Simulation summary

| Compound | Case | Theory | Remark | Result |
|---|---|---|---|---|
| gaseous Hf(CF3)(OMe)3 | name: trimethoxo(trifluoromethyl)hafnium | B2GP-PLYP-D3(BJ)//ωB97X-D3(BJ) | not checked against measurements | vertical ionization energy 10.12 eV; adiabatic ionization energy (the cation is rearranged) 8.78 eV |
| La in place of Hf paired with a vacancy of O at the 180° domain wall on (010) in polar orthorhombic (Pca21) Hf0.5Zr0.5O2 | with the tetragonal pattern reversed and the polar layers in register, which is locally Pbca, cations ordered in planes that alternate along c, charge +1, defect at (0, 0, 0) and (-0.25, -0.25, -0.25) of the non-polar parent's cell, 3-fold O site, one defect per 53 Å² of wall, wall moving with oxygen crossing the cation plane | PBEsol on r²SCAN+rVV10 geometries | not checked against measurements; uncorrected for its images' field, which can attract the wall | barrier for the wall to step through the defect (easier direction) 0.612 eV; barrier for the wall to step through the defect (harder direction) 1.714 eV; highest overall climb for the wall to pass the defect (easier direction) 0.830 eV; highest overall climb for the wall to pass the defect (harder direction) 1.924 eV |